Simulation summary

compound  symmetry  case  functional  remark  result
disordered RuO2 layer on Ru(0001), with 3.8 OH per nm² (a model of ruthenium's native oxide)  -  reaction OH* + AcOH → OAc* + H2O (AcOH = acetic acid), 1.57 nm² cell, gas at 10 Pa  transition-state theory on rev-vdW-DF2//r²SCAN+rVV10  this method missed its lab check on sticking probabilities; an upper limit; its electronic state is in doubt; no saddle was found; one patch of a glass that a learned potential made; the path is probably at a poor site  log10 of the net rate per site in s⁻¹ at 150 °C, ignoring competing reactions 4.5; log10 of the net rate per site in s⁻¹ at 250 °C, ignoring competing reactions 4.4; log10 of the net rate per site in s⁻¹ at 350 °C, ignoring competing reactions 4.3; log10 of the net rate per site in s⁻¹ at 450 °C, ignoring competing reactions 4.2
alpha-Al2O3  -  point defect C_O, charge state -1, 1 unpaired electron, free-carrier scattering neglected, defect concentration 1×10²⁰ cm⁻³, directionally averaged  PBEsol (partly with r²SCAN force constants) + T-matrix and Boltzmann transport  the same calculation in r2SCAN missed its lab check on dopants that give free carriers; leaves out scattering by the defect's spin or reorientation  lattice thermal conductivity at 300 K with defect scattering from the mass difference only 36.3 W/(m K)
BN  F-43m  point defect Si_B, q = +1, defect density 1×10²⁰ cm⁻³, without phonon-carrier scattering  PBEsol (partly with r²SCAN force constants) + T-matrix and Boltzmann transport  the same calculation in r2SCAN missed its lab check on dopants that give free carriers; the defect's scattering is probably a little low  lattice thermal conductivity κL at 300 K including only the force-constant perturbation of the defect 726 W/(m K)
GaAs:Mg (F-43m, N_Mg = 3.4×10²⁰ cm⁻³, 1.56% of Ga sites)  -  neutral dopants arranged periodically, fixed undoped r2SCAN cell, without spin-orbit interaction  LAK on r²SCAN geometries  not checked against measurements  impurity scattering potential for holes (rms matrix element times cell volume) at q = 0.48 Å⁻¹ and 0.20 eV from the valence band edge 33 eV Å³
isolated neutral H–Cu atom pair  -  best candidate found for the electronic ground state  scalar-relativistic r²SCAN  -  highest occupied orbital eigenvalue εH at 0.05 Å -6.03 eV; highest occupied orbital eigenvalue εH at 0.07 Å -6.00 eV; highest occupied orbital eigenvalue εH at 0.1 Å -5.96 eV; highest occupied orbital eigenvalue εH at 0.125 Å -5.94 eV; highest occupied orbital eigenvalue εH at 0.15 Å -5.93 eV; highest occupied orbital eigenvalue εH at 0.2 Å -5.95 eV
bare NiAl(110)  -  surface Ni atom (bonded to 6 Al and 3 Ni, and to 2 C of the adsorbate; level with the adsorbate-free surface's top heavy atom) beside intact adsorbed thiophene, coverage 1.08 per nm²  r²SCAN+rVV10  -  smallest bonded Ni–Al distance 2.39 angstrom; maximum bond distance r_max(Ni–Al) 2.72 angstrom; min. Ni-Ni bond distance 2.71 angstrom; maximum bond distance r_max(Ni–Ni) 2.82 angstrom; substrate–adsorbate bond distance d(Ni–C) 2.09 angstrom
isolated Zn atom on free-standing monolayer 1H-MoS2 with one ring bounded by three vacant S columns  -  -  RPBE on r²SCAN+rVV10 geometries  not checked against measurements; leaving the opening costs more  through-sheet diffusion barrier from where the atom lands 2.21 eV
bare (111)-oriented aluminum surface  -  C atom (in C2H5Zn; bonded to 2 H, C and Zn) of reacted ZnEt2 (split into C2H5Zn (on Al) and C2H5 (on Al)), areal coverage of 0.91 per square nanometer  r²SCAN on r²SCAN+rVV10 geometries  other products may be lower  Bader charge on C in the ground state -0.30 e; net Bader charge of the core-ionized carbon atom, core-hole charge included -1.12 e; screening electrons gained by the adsorbate with the core hole (Bader count, which overstates charge transfer) 0.79
Cu (111), bare  -  reaction [C2H4S]H* + RuO4 → [C2H4S]ORuO2(OH)* at a full inhibitor layer of ethanethiol (bound by EtSH → C2H5S* + ½ H2; 6.1 per nm²), cell footprint 1.48 nm²  optB88-vdW//r²SCAN+rVV10  not checked against measurements; the adsorbed precursor is ionized, so this holds only at about one per cell  activation barrier from the adsorbed state 1.16 eV
a-InGaZnO4 (low density, 4.75 g/cc)  -  O atom (of a hydroxyl; neighbours Ga at 1.94 Å (which has 4 O), Zn at 2.19 Å (4 O), Zn at 2.21 Å (4 O); H at 0.989 Å; 0.99 Å from the defect) at interstitial H (charge +1; as a hydroxyl; nearest metals Ga at 2.4 Å, Ga at 2.6 Å, Zn at 2.7 Å, Zn at 2.9 Å and In at 3.2 Å)  r²SCAN ΔSCF  a learned potential made the glass; without the cell's charged background, about 0.2 eV higher per unit of positive charge  XPS chemical shift ΔEb of the O 1s level relative to its mean in the defect-free film 1.67 eV
wurtzite GaN  P63mc  interstitial Rh, net spin 2 μB at charge +1 and 1 μB at charge 0  HISS  -  configuration coordinate displacement ΔQ for the +1/0 transition 11.27 amu^½ Å; largest atomic displacement between the +1 and 0 charge states 0.94 angstrom
gas-phase ion-pair formation e⁻ + OEt → C2H5⁺ + O⁻ + e⁻  -  parent molecule: ethoxyl radical  CCSD(T)//ωB97X-D3(BJ)  not checked against measurements; a structure keeps a stray imaginary mode  thermochemical threshold at 0 K 10.58 eV